DFT (r2SCAN) predicts that HgPbSeTe (P2/m) has a Hg-site bond length averaged over the 6 nearest neighbours of 3.042 Å. DFT (PBEsol) gives ordered Mg0.5Hg0.5S0.75Se0.25 (C2/m) a Hg-site bond length averaged over the 6 nearest neighbours of 2.776 Å. DFT (r2SCAN) gives Hg3Se4Sn3Te2 (C2/m) a Hg-site bond length averaged over the 6 nearest neighbours of 3.001 Å.